First-principles data

A vacancy neighboring vanadium at a substitutional site in body-centered cubic Ta (in the lowest form on its migration path) was studied in GGA-PBEsol, where its local moment of the impurity atom equals 0.0 Bohr magnetons and its total magnetization change on defect formation equals 0.0 Bohr magnetons.